Computed values

Calculations on ErHf (space group P-6m2) with revPBE yield a total magnetic moment per atom of 1.21 Bohr magnetons per atom. Calculations on NbW₃ (space group Pm-3m) with PET-OMat-S (machine-learned potential) (remark: doubtful: the cell is unstable against strain in DFT) yield an elastic stiffness c11 of 34.43 GPa, an elastic stiffness c12 of 349.9 GPa and an elastic stiffness c44 of -78.75 GPa. Calculations on Zr₂PtNiSi₂ (space group P2₁/m) with MACE-MPA-0 (machine-learned potential) yield an atomic volume of 15.9 Å³ per atom. With PBE+U, we obtain for YAgMnO₄ (space group Pbcm) a largest single-site spin moment (m_max) of 3.210 μ_B. With LAK, we obtain for Ca₂AuN (space group Fm-3m) a lowest zone-center optical phonon frequency (negative if imaginary) of -148.9 cm-1. Calculations on ZrSiC₂ (space group P3m1) with GGA-PBEsol yield a hole effective mass (harmonic mean over directions) of 1.153 m_e. With r²SCAN, we obtain for TiAgAl (space group P3m1) (remark: without LO-TO splitting) a highest optical phonon frequency at Γ of 297 cm-1. Calculations on Pd2Ni2SnSi3 (space group Pm) with GGA-PBEsol yield an atomic volume of 14.7 Å³ per atom. With r2SCAN+D3(BJ), we obtain for Mo2VReS8 (space group Pmm2) an atomic volume of 17.3 Å³ per atom. With PET-OMat-S (machine-learned potential), we obtain for Al₄HfZrC₅ (space group R3m) a shear modulus (VRH average) of 129.6 GPa, a Young's modulus E in the Hill approximation of 314.8 GPa, an elastic stiffness c11 of 364.9 GPa, an elastic stiffness c12 of 121.0 GPa, an elastic stiffness c13 of 80.15 GPa and an elastic stiffness c33 of 365.1 GPa. With GGA-PBEsol, we obtain for YAlAs2 (space group P4/mmm) (on the lattice of ScAlAs2) an avg. Fermi velocity v_F of 6.688 10⁵ m/s, a shear modulus (VRH average) of 47.28 GPa, a Young's modulus E in the Hill approximation of 125.7 GPa, an elastic stiffness c11 of 213.8 GPa, an elastic stiffness c12 of 124.7 GPa and an elastic stiffness c13 of 42.79 GPa. Calculations on Ag₃CuAl₈ (space group C222) (+0.8% biaxial strain in the (001) plane) with GGA-PBE (remark: doubtful) yield a D(E) averaged from about 0.4 eV below to about 0.4 eV above E_F of 0.336 states/eV per atom and a strain energy E_s of 0.938 meV per atom. With GGA-PBEsol, we obtain for Ca4GeN4 (space group P21/c) (-3% biaxial strain in the (010) plane) an electron effective mass of 0.37 m_e. With PET-OMat-S (machine-learned potential), we obtain for RbB2C6 (space group Amm2) a formation energy from the elements of -0.08 eV atom⁻¹. Calculations on MgCdZnO3 (space group Cm) (at 12 GPa) with GGA-PBEsol yield an atomic volume of 12.1 Å³ per atom. With DFT-LDA, we obtain for K₂TaNbO₆ (space group P4/mmm) a lowest zone-center optical phonon frequency (negative if imaginary) of -62.95 cm-1. Calculations on NbMnCoAl (space group F-43m) (-0.5% biaxial strain in the (001) plane) with PW91 yield a lowest zone-center optical phonon frequency (negative if imaginary) of 213.8 cm-1. With r²SCAN, we obtain for InBAsSb (space group Pmm2) a computed bandgap of 0.00 eV. With GLLB-SC, we obtain for K₂AgBi (space group Cmcm) (+1.5% uniaxial strain along [100], other dimensions held) an electron effective mass of 0.21 m_e. Calculations on 2H-CrSe₂ with rev-vdW-DF2 yield a lattice parameter a of 3.195 Å, a lattice parameter c of 12.75 Å, a D_calc of 6.186 g/cm^3, an average nearest-neighbour interatomic distance of 2.424 Å, a shortest center-to-vertex distance in the Cr coordination polyhedron of 2.424 Å and a longest Cr–neighbour distance in the first coordination sphere of 2.424 Å. With GGA-PBEsol, we obtain for AgAl (space group P-6m2) (+2.4% biaxial strain in the (0001) plane) a lowest zone-center optical phonon frequency (negative if imaginary) of 139.1 cm-1. With GGA-PBE, we obtain for LaLuTa₂O₈ (space group C2) (-1.2% biaxial strain in the (100) plane) an electron effective mass of 1.37 m_e. Calculations on SnMgSiGeN₄ (space group Cm) (-1% biaxial strain in the (001) plane) with r²SCAN yield a strain energy E_s of 2.410 meV per atom and a half-trace of the in-plane stress tensor (compression negative) of -2.813 GPa. Calculations on Ag₃Cu₃Sn₂ (space group Pm) with PW91 (remark: doubtful: it includes the strain energy of another functional's geometry) yield a formation energy from the elements of 0.04 eV atom⁻¹.